DFT results

Calculations on a complex of Zr-site Ta and a missing O atom (TaZr–VO) in baddeleyite (ZrO2) (q = -1, 4-fold coordinated O site, host O–Zr bond lengths 2.15–2.27 Å) with r2SCAN (remark: such values missed their lab check, which had only other elements) yield a Zr 3d initial-state CLS (binding-energy scale, perfect-crystal reference) of one atom at a distance of 4.9 Å from the defect centre of -0.28 eV.